hydrogenated amorphous silicon carbonitride (a-SiCN:H, 39 at.% H, Si₃₆N₂₂C₂₈H₅₄ cell), reaction Si-CH3 + CH3OH → Si-OCH3 + CH4 of one molecule with one Si-CH3 bond, at one 1.87 Å bond picked as typical, with the attacked Si bonded to 1 N and 3 C, and the leaving C to 3 H and 1 Si at angles of 111°, 111° and 112° to the bond by PBE0-D3(BJ) on r2SCAN+rVV10 geometries (remark: the glass is a bond-switching model) => computed E_g (Γ point, unreacted cell without the molecule) 5.39 eV, computed band gap E_g of the simulation cell (Γ point, pre-reactive complex) 5.38 eV, computed transition-state band gap at Γ 5.39 eV, computed E_g (supercell, Γ, product state) 5.40 eV
pristine ruthenium (0001) substrate, C atom (bonded to 3 H and Si; one of 3 alike) of intact adsorbed SiMe3F, coverage 0.99 per nm² by r2SCAN+rVV10 (remark: at best metastable, as a reacted form is lower) => shortest C-H bond distance 1.09 Å, longest C–H bond 1.10 Å, length of the C–Si bond 1.85 Å, vertical offset Δz from the highest non-H atom of the pre-adsorption surface 3.6 Å
As₂Se₃ in non-crystalline form, reaction As-As + H2O → As-OH + H-As of one molecule with one As-As bond, at one 2.52 Å bond picked for a low transition state, with the attacked As bonded to 2 Se and 1 As, and the leaving As to 2 Se and 1 As at angles of 86° and 96° to the bond by transition-state theory on r2SCAN+rVV10 (remark: not checked against measurements; a learned potential made the glass; other bonds change too; the highest of 2 saddles; includes a lasting rearrangement of the glass; no tunnelling or back reaction) => log10(r/s⁻¹) for the per-bond rate r at 400 °C and an equilibrium gas pressure of 1 bar -3.4, log10(r/s⁻¹) for the per-bond rate r at 900 °C and an equilibrium gas pressure of 1 bar 0.4
amorphous MoO3 with 4.1 OH per nm² (a model of molybdenum's native oxide), full inhibitor layer of trimethoxy(propyl)silane (bound by Si(nPr)(OMe)3 → SiC5H13O2* + CH3O*), 1.46 nm² cell, 1.4 molecules per nm² by r2SCAN+rVV10 (remark: not fully relaxed; one patch of a glass that a learned potential made; the reference surface relaxed to a lower form) => maximum gap diameter in the layer after loss of its most weakly bound molecule 7.3 Å, fraction of surface area covered by the molecules' vdW spheres 0.75, diameter of the largest opening between the molecules 2.5 Å, mean vertical distance from the surface to the molecules' topmost atoms 3.7 Å
RuCp2 adsorbed on fluorinated anatase TiO2(101), with 5.2 terminal F and 5.2 bridging F per nm², coverage 0.86 per nm², intact by r2SCAN+rVV10 (remark: not checked against measurements; the gap nearly closes, so it's sensitive to the cell and method) => adsorption energy, defined as E(adsorbate/surface) − E(surface) − E(free adsorbate) -0.92 eV
C (Fd-3m), Si on C's site next to a vacancy of C, in its lowest form at each charge by r2SCAN meta-GGA => lowest principal value of the force dipole tensor at defect charge q = 0 (positive when it dilates the crystal) -19.3 eV, median of the three elastic dipole tensor eigenvalues for the defect with charge 0 (positive when the crystal tends to expand) 23.0 eV, maximum eigenvalue of the elastic dipole tensor P_ij for q = 0 (positive = expansive) 23.0 eV
an isolated pair of neutral C and S atoms, lowest electronic state found, head-on collision, by centre-of-mass energy by scalar-relativistic PBE0 (remark: not checked against measurements) => minimum approach distance at an energy of 1 eV 1.155 Å, minimum approach distance at an energy of 3 eV 1.125 Å, minimum approach distance at an energy of 10 eV 1.049 Å, minimum approach distance at an energy of 30 eV 0.922 Å, minimum approach distance at an energy of 100 eV 0.711 Å, minimum approach distance at an energy of 300 eV 0.4826 Å
release of one mole of CoC₄O₄ gas from 1/2 mol of crystalline Co₂(CO)₈, molecular crystal, space group P21/m, 4 formula units per primitive cell by r2SCAN+rVV10//rev-vdW-DF2 (remark: the same calculation in rev-vdW-DF2 missed its lab check on differences between like compounds) => static-lattice sublimation energy 140.4 kJ mol⁻¹, molar enthalpy of sublimation at T = 298 K 133.3 kJ mol⁻¹
gaseous Zr(N(CH3)2)4 by PBE0-D3(BJ) => μ 0.02 D, HOMO level -5.73 eV, computed HOMO-LUMO gap 5.42 eV, zero-point vibrational energy (ZPVE) 850.6 kJ mol⁻¹, absolute entropy at 298 K and standard pressure 636 J/(mol K)
NEtMe2 adsorbed on hydroxylated α-Al2O3(0001), with 15.3 bridging OH per nm², coverage 0.73 per nm², intact by r2SCAN+rVV10 => net Bader charge of the adsorbate 0.03 e, adsorbate-induced shift of the vacuum level -0.16 eV
amorphous In-Ga-Zn-O (In:Ga:Zn = 1:3:6), Zn atom (bonded to 4 O; 2.63 Å from the defect) at interstitial H (charge -1; as H on metal; nearest metals Ga at 1.6 Å, Ga at 2.3 Å, Zn at 2.6 Å, Zn at 3.1 Å and Zn at 3.3 Å) by r2SCAN meta-GGA (remark: not checked against measurements; a learned potential made the glass; usually not the lowest form at this charge; without the cell's charged background, about 0.2 eV higher per unit of positive charge; with the core hole its sign may differ) => initial-state Zn 1s core-level binding energy shift relative to the Zn average in the defect-free film 0.15 eV, ΔE_B(Zn 1s, initial state) with respect to the same site in the defect-free cell 0.01 eV
overall ALD reaction MoO₂Cl₂(g) + 3 CH₃CH(CH₃)OH(g) → Mo(s) + 3 CH₃C(CH₃)O(g) + 2 HCl(g) + 2 H₂O(g) by RPBE//rev-vdW-DF2 (remark: this method missed its lab check, putting depositions too far uphill) => ΔE_rxn (electronic) 2.51 eV, reaction free energy at 200 °C with each gas at 1 bar -0.10 eV, reaction free energy at 300 °C with each gas at 1 bar -0.57 eV, reaction free energy at 400 °C with each gas at 1 bar -1.04 eV
junction of two Si-terminated CaF2-type CoSi₂(111) electrodes separated by a layer of C with an areal density of 8.2 atoms nm⁻², listed from the bottom up, close-packed rows parallel, the two leads aligned by r2SCAN + Landauer transport (remark: this method missed its lab check on sharp joins of pure metals; an idealized interface) => specific resistance 1.02 fΩ m², average probability of electron reflection 45.7 %, G/A (Landauer) 0.4495 ×10¹⁵ S/m²
the gas-phase reaction PH2(OiPr) → PH3 + Me2CO by PBE0-D3(BJ) => imaginary frequency of the transition state (absolute value) 1041 cm^-1, transition-state C-H bond length (bond being broken) 1.351 Å, transition-state P-O bond length (bond being broken) 1.992 Å, TS P-H bond distance (bond being made) 1.583 Å
gaseous SeMe(NCO)⁻, doublet, anion of: (isocyanato)(methyl)selenium by ωB97X-D3(BJ) => Hirshfeld partial charge on selenium -0.17 e, q_Hirshfeld(CH₃) -0.09 e, Hirshfeld charge on the isocyanato ligand -0.74 e, Hirshfeld spin population ρ_spin(Se) 0.74, methyl Hirshfeld spin population 0.05, Hirshfeld spin population on the isocyanato ligand 0.21
orthorhombic platinum monosilicide, r2SCAN structure, axes b < a < c by r2SCAN + Boltzmann transport with a constant mean free path (remark: not checked against measurements; the lattice has imaginary phonons at 295 K in one or more functionals) => three-axis average of the transverse orbital MR at a field-mean free path product of 100 T nm 1.4 %, three-axis average of the transverse orbital MR at a field-mean free path product of 1000 T nm 33 %, longitudinal orbital magnetoresistance Δρ/ρ at Bℓ = 100 T nm, averaged over three axes 0.48 %, longitudinal orbital magnetoresistance Δρ/ρ at Bℓ = 1000 T nm, averaged over three axes 9.9 %
gas-phase dissociation PMe2(OtBu) → PMe(OtBu) + CH3 by PBE0-D3(BJ)//ωB97X-D3(BJ) (remark: not checked against measurements) => BDE(0 K) 2.94 eV
rutile GeO2 (P42/mnm), C on Ge's site, in the growth that favours it most, with chemical potentials relative to the elements of -1.89 eV for C and -3.25 eV for Ge by r2SCAN with HSE06 band edges (remark: an unsure finite-size correction; not checked against measurements) => formation energy at the VBM for charge state +4 2.37 eV
gas-phase reaction SiMeCl3 + H2O → SiMeCl2(OH) + HCl by transition-state theory on r2SCAN-D4//PBE0-D3(BJ) (remark: not checked against measurements; the barrier from the reactants' complex may be much higher) => log10 of the effective first-order rate constant in s⁻¹ for 100 Pa of coreactant at 200 °C -5.2, log10 of the effective first-order rate constant in s⁻¹ for 100 Pa of coreactant at 300 °C -3.9, log10 of the effective first-order rate constant in s⁻¹ for 100 Pa of coreactant at 400 °C -2.9
A-lanthanum(III) oxide, Al_La defect, charge -1, spin 1/2, about Cs symmetry, nucleus: La with 7 O at 2.35 to 2.70 Å, 6.81 Å from the atom with the most spin by PBEsol on HSE06 geometries (remark: the cell is far too small for this state) => spin-up minus spin-down electron count in the atom's Voronoi cell 0.005 electrons
Br_Si defect in the topmost plane of the Si-terminated (111) surface of NiSi₂, Br relaxes off the site by r2SCAN+rVV10 on rescaled rev-vdW-DF2 geometries (remark: the same calculation in rev-vdW-DF2 missed its lab check on pure metals; metastable, as the impurity lies lower away from the site) => Br-for-Si substitutional energy with μ(Br) = E(HBr, gas) − ½E(H₂, gas) and μ(Si) = E(solid Si) per atom -0.02 eV, E_seg (vs. equivalent site 4.6 Å deep, negative when this site is preferred) -3.95 eV
a-SiO₂ slab with 4.1 surface OH per nm², reaction O-[C4H12NSi]* + Ti(NMe2)4 → O-Ti(NMe2)3* + [C4H12NSi]NMe2 (Ti(NMe2)4 = tetrakis(dimethylamido)titanium) at a full inhibitor layer of bis(dimethylamino)dimethylsilane (bound by SiMe2(NMe2)2 + H* → SiC4H12N* + C2H7N; 2.1 per nm²), 1.45 nm² cell by r2SCAN+rVV10 (remark: not checked against measurements; an unconfirmed saddle; one patch of a glass that a learned potential made; the slab has a lower form) => transition-state energy relative to the separated reactants 1.51 eV, activation energy E_a referenced to the adsorbed state 2.23 eV
the gas-phase dissociative electron attachment e⁻ + Ga(EtCp)Me → Ga(EtCp) + CH3⁻ by ωB97M-V//ωB97X-D3(BJ) (remark: not checked against measurements) => 0 K thermochemical threshold energy 0.23 eV
an adlayer of atomic C on Si/Ti-terminated Ti5Si3(0001), 1.44 nm² cell by RPBE//rev-vdW-DF2 (remark: not checked against measurements; the surface itself rearranges; its magnetic state may differ from rev-vdW-DF2's) => mean formation energy per adsorbate at 4.9 per nm², against CH₄(g) and H₂(g) 0.82 eV, mean formation energy per adsorbate at 6.3 per nm², against CH₄(g) and H₂(g) 1.11 eV, mean formation energy per adsorbate at 10.4 per nm², against CH₄(g) and H₂(g) 1.55 eV, mean formation energy per adsorbate at 14.6 per nm², against CH₄(g) and H₂(g) 1.79 eV